Simulation summary

At the r2SCAN level, Cs4RbCd3F12 (space group Im-3m, #229) shows a site moments (Cd) of 0.08 μB. At the r2SCAN+U level, Cs3Co(NO2)6 (space group Fm-3, #202) shows a nearest neighbours (N–O) of 1.24 Å, a nearest neighbours (Co–N) of 1.95 Å and a nearest neighbours (Cs–O) of 3.23 Å. At the r2SCAN level, MgScGaO4 (space group Imma) shows a formation energy of -2.96 eV per atom. According to HSE06, PbZr3O8 (space group I-42m, #121) has a calculated least direct gap of 3.67 eV, a calculated band gap with spin-orbit coupling of 3.61 eV and a calculated least direct gap with spin-orbit coupling of 3.70 eV.